{"formula": "bare W(110) surface versus an amorphous Si3N4 surface with 4.3 NH2 per nm² and 4.3 NH per nm²", "case": "initial uptake of HfCl4 after the inhibitor 3-hexyne (100 Pa; a layer with a one-molecule gap in each cell wherever it stays), precursor at 10 Pa", "xc": "transition-state theory on optB88-vdW//r²SCAN+rVV10 (no better than guessing on published processes)", "remark": "r2SCAN+rVV10 missed its lab check on sticking probabilities; first steps on ideal surfaces, not a film's selectivity; one patch of a glass that a learned potential made; the limits are for a further step that takes 1 s or no time; the slab has a lower form; this approach missed its lab check on selectivity; uptake on Si3N4 may be too high; uptake on W(110) is rough", "lower bound on log10(r_uptake on W(110) / r_uptake on Si3N4) at 250 °C": -2.4, "lower bound on log10(r_uptake on W(110) / r_uptake on Si3N4) at 350 °C": -4.8, "maximum log10 ratio of uptake rates, W(110) over Si3N4, at 250 °C (upper bound)": -1.3, "maximum log10 ratio of uptake rates, W(110) over Si3N4, at 350 °C (upper bound)": -1.7}